- Ba2Pd3AuSn4 (P-4m2, #115), neutral gold-on-palladium antisite defect (AuPd) (4-fold site), 30 atoms/cell: r²SCAN+D3(BJ) D(E) averaged from about 0.4 eV below to about 0.4 eV above EF 0.482 states/eV per atom
- Sn3SiSe6O2 (C222, #21): r²SCAN D(E) averaged from about 0.4 eV below to about 0.4 eV above EF 0.219 states/eV per atom